Calculated properties

GGA-PBE run on GeSi2O6 [C222] finished: formation energy = -2.28 eV per atom
r2SCAN meta-GGA run on InGaAsCl [P3m1] (remark: doubtful: it includes the strain energy of another functional's geometry) finished: formation energy = -0.25 eV per atom
PET-OMat-S (machine-learned potential) run on CaCuGaP2 [I-4m2] finished: formation energy = -0.50 eV per atom
GGA-PBE run on BaSrSnTiO6 [Pmm2] finished: formation energy = -2.63 eV per atom
GGA-PBEsol run on ScCa2TaO6 [Pmm2] finished: formation energy = -3.17 eV per atom
GGA-PBEsol run on Ga6P5As [P-4m2] finished: formation energy = -0.39 eV per atom
optB88-vdW run on Al8Te2Se3S3 [P3m1] (remark: doubtful: it includes the strain energy of another functional's geometry) finished: formation energy = -0.85 eV per atom
GGA-PBE run on DyFe4Al8 [I4/mmm] finished: formation energy = -0.43 eV per atom